crystal & symmetry & system & functional & remark & result \\
\hline
Si2CGe & P63mc & -1.5% biaxial strain in the (0001) plane & DFT (PBEsol) & - & phonon-limited resistivity at 300 K 38.4 μΩ cm \\
ZrGa7 & Fm-3m & - & DFT-LDA & - & volume 16.9 Å³/atom \\
ordered In0.6Al0.4P0.4As0.6 & R3m & - & DFT-LDA & doubtful: the gap is so narrow that the bands may be inverted & mean electron mass 0.04 m_e \\
CdN6 & C2 & - & hybrid DFT (HSE06) & - & calculated smallest direct gap 3.621 eV \\